crystal, space group, case, theory, remark, result
cubic TiTaRuCu, F-43m, -, MACE-MPA-0 (machine-learned potential), without LO-TO splitting, highest-frequency Γ mode without LO–TO splitting 211 1/cm
tetragonal SnGeO2, P4/nmm, under biaxial strain of +3% in the (001) plane, HSE06@PBE, -, calculated Eg (direct) 2.552 eV
monoclinic Al3As2Sb, P2/m, -, r2SCAN meta-GGA, -, volume 20 Å^3/atom
RuNi2Si6, I4/mmm, -, PET-OMat-S (machine-learned potential), without LO-TO splitting, highest-frequency Γ mode without LO–TO splitting 365 1/cm
tetragonal Sr2TiRuO6, P4/mmm, -, optB88-vdW, -, volume 12 Å^3/atom
trigonal La3YO6, P3m1, "+1% biaxial strain in (0001), no Poisson relaxation", GGA-PBE, -, E_strained − E_unstrained 2.881 meV atom⁻¹; mean biaxial stress (tension positive) 3.008 GPa
monoclinic HfPtSe4, C2/m, -, PBE+D3(BJ), -, volume 23 Å^3/atom
InGaAlN3, Cm, -2.4% biaxial strain in the (010) plane, GGA-PBE, -, mh* (harmonic average over directions) 0.553 m_e; E_strained − E_unstrained 14.95 meV atom⁻¹; mean biaxial stress (tension positive) -7.705 GPa
tetragonal BaSnHf2O6, P4/mmm, -, GGA-PBEsol, doubtful, mh* (harmonic average over directions) 0.831 m_e
monoclinic LuScTa2Se8, Cm, under biaxial strain of -1.5% in the (010) plane, MACE-MPA-0+D3(BJ) (machine-learned potential), -, E_strained − E_unstrained 1.867 meV atom⁻¹; mean biaxial stress (tension positive) -0.866 GPa
hexagonal Ti4InAlO2, P-6m2, under biaxial strain of +1.6% in the (10-10) plane, PBEsol+U, -, calculated band gap 0.0 eV
niobium oxide diiodide (NbOI2), -, freestanding sheet, GGA-PBEsol, doubtful, electron band mass 0.38 m_e